{"formula": "V_O–H complex near the o-HfO2(100)/a-SiO2 interface", "case": "orthorhombic HfO2 side, distance to interface 1 = 0.7 Å", "xc": "HSE06", "remark": "one site in one model; a metastable level; the passivant doesn't stay bonded at the defect; its depth differs with its charge; this method missed its lab check", "defect charge transition energy (+2/+1) above the valence band edge of orthorhombic HfO2 [eV]": 1.80}